{"compound": "Si2GeC", "space_group": "No. 115", "method": "SevenNet-l3i5 (machine-learned potential)", "remark": "doubtful: the cell and its end members may not have kept one structure", "energy of mixing from SiGe and SiC in the F-43m structure [meV/atom]": 250.8}